First-principles data

With r²SCAN on HSE06 geometries, we obtain for Nb on Hf's site next to a vacancy of O in monoclinic HfO2 (space group P21/c) (charge 0, spin 1/2, on the O site with 4 Hf at a mean 2.20 Å, about C1 symmetry, nucleus: Hf with 6 O at 2.06 to 2.19 Å, 3.35 Å from the atom with the most spin) a net spin on the atom (in its Voronoi cell) of -0.003 electrons.

Calculations on the (Cu_{i}–Ga_{Al}) defect complex in α-aluminum oxide (space group R-3c) (charge +2, spin 1/2, about C1 symmetry, nucleus: Cu with 6 O at 1.90 to 2.04 Å and 2 Al at 2.24 to 2.25 Å, part of the defect and with the most spin) with DD-PBE0 on HSE06 geometries yield a net spin on the atom (in its Voronoi cell) of 0.741 electrons.

Calculations on the (V_{O}–La_{Hf}) defect complex in HZO (space group Pc) (polar orthorhombic phase, Hf and Zr in alternate (001) planes, charge 0, spin 1/2, on the O site with 2 Hf and 1 Zr at a mean 2.11 Å, about C1 symmetry, nucleus: La with 7 O at 2.30 to 2.82 Å, part of the defect, 3.7 Å from the atom with the most spin) with r²SCAN on HSE06 geometries yield a net spin on the atom (in its Voronoi cell) of 0.195 electrons.

With HSE06, we obtain for the (Sn_{Ga}–Cd_{Ga}) defect complex in wurtzite gallium nitride (space group P63mc) (charge +1, spin 1/2, about Cs symmetry, nucleus: Sn with 4 N at 2.02 to 2.05 Å, part of the defect, 5.2 Å from the atom with the most spin) a net spin on the atom (in its Voronoi cell) of 0.001 electrons, a net s spin on the atom (in its PAW sphere) of -0.001 electrons, a net p spin on the atom (in its PAW sphere) of 0.001 electrons, a net d spin on the atom (in its PAW sphere) of 0.002 electrons and a net f spin on the atom (in its PAW sphere) of 0.001 electrons.

Calculations on the Ta_{Si} defect in zinc-blende SiGe (an ordered alloy, charge -1, spin 1, about Td symmetry, nucleus: Ta with 4 Ge at 2.52 Å, part of the defect and with the most spin) with r²SCAN on HSE06 geometries yield a net spin on the atom (in its Voronoi cell) of 1.332 electrons.

With PBEsol on HSE06 geometries, we obtain for B on Mg's site next to F on O's site in MgO (space group Fm-3m) (charge -1, spin 1/2, about Cs symmetry, nucleus: F with 4 Mg at 1.88 to 2.18 Å, part of the defect, 2.55 Å from the atom with the most spin) a net spin on the atom (in its Voronoi cell) of 0.017 electrons.

With r²SCAN on HSE06 geometries, we obtain for the Cd_{Si} defect in 4H-silicon carbide (4H polytype, charge +1, spin 3/2, on the hexagonal site of Si, about C3v symmetry, nucleus: C with 3 Si at 1.86 Å and 1 Cd at 2.18 Å, with the most spin, mean of 4 alike) a net spin on the atom (in its Voronoi cell) of 0.431 electrons.

With PBEsol on HSE06 geometries, we obtain for the (O_{As}–Be_{Ga}) defect complex in zinc-blende gallium arsenide (space group F-43m) (charge -1, spin 1/2, about Cs symmetry, nucleus: Ga with 3 As at 2.46 Å, with the most spin) (remark: this charge is never the stable one) a net spin on the atom (in its Voronoi cell) of 0.312 electrons.

Calculations on the (V_{In}–Zr_{In}) defect complex in bixbyite indium(III) oxide (space group Ia-3) (charge -1, spin 1/2, on the In site with 6 O at a mean 2.18 Å and the In site with 6 O at a mean 2.19 Å, about C1 symmetry, nucleus: O with 4 In at 2.16 to 2.22 Å, 2.66 Å from the atom with the most spin) with r²SCAN on HSE06 geometries (remark: this charge is never the stable one) yield a net spin on the atom (in its Voronoi cell) of 0.074 electrons.

Calculations on Al on Sn's site next to In on Sn's site in rutile SnO2 (space group P42/mnm) (charge -1, spin 1/2, about Cs symmetry, nucleus: Sn with 6 O at 2.05 to 2.07 Å, 4.83 Å from the atom with the most spin) with HSE06 yield a net spin on the atom (in its Voronoi cell) of 0.000 electrons.

Calculations on Ni on Zr's site in monoclinic ZrO2 (space group P21/c) (charge +2, spin 1, about C1 symmetry, nucleus: O with 3 Zr at 2.03 to 2.21 Å, 2.79 Å from the atom with the most spin) with r²SCAN on HSE06 geometries (remark: a lower, rearranged state exists) yield a net spin on the atom (in its Voronoi cell) of 0.060 electrons.

Calculations on O on P's site next to a vacancy of Ga in zinc-blende GaP (space group F-43m) (charge -1, spin 1/2, about C1 symmetry, nucleus: P with 3 Ga at 2.33 to 2.37 Å, with the most spin) with DD-PBE0 on HSE06 geometries yield a net spin on the atom (in its Voronoi cell) of 0.358 electrons.

With PBEsol on HSE06 geometries, we obtain for the (V_{O}–La_{Hf}) defect complex in hafnium silicate (space group I41/amd) (charge +2, spin 1/2, about C1 symmetry, nucleus: Si with 4 O at 1.60 to 1.65 Å, 1.65 Å from the atom with the most spin) (remark: the defect's images may have set the spin's place) a net spin on the atom (in its Voronoi cell) of -0.006 electrons.

Calculations on the (P_{In}–P_{In}) defect complex in ZB indium phosphide (charge -1, spin 1/2, about C1 symmetry, nucleus: In with 4 P at 2.55 to 2.58 Å, 3.83 Å from the atom with the most spin) with r²SCAN on HSE06 geometries (remark: this charge is never the stable one) yield a net spin on the atom (in its Voronoi cell) of 0.019 electrons.

Calculations on the (Zr_{Y}–Ge_{Y}) defect complex in C-type yttria (charge +1, spin 1/2, on the Y site with 6 O at a mean 2.28 Å and the Y site with 6 O at a mean 2.28 Å, about C1 symmetry, nucleus: Y with 6 O at 2.22 to 2.37 Å, 3.81 Å from the atom with the most spin) with DD-PBE0 on HSE06 geometries (remark: this charge is never the stable one) yield a net spin on the atom (in its Voronoi cell) of 0.008 electrons.

Calculations on the (C_{Ge}–Bi_{Ge}) defect complex in diamond-cubic germanium (at the measured lattice, charge 0, spin 1/2, about C3v symmetry, nucleus: Ge with 4 Ge at 2.44 to 2.46 Å, 3.65 Å from the atom with the most spin, mean of 3 alike) with DD-PBE0 on HSE06 geometries yield a net spin on the atom (in its Voronoi cell) of 0.013 electrons.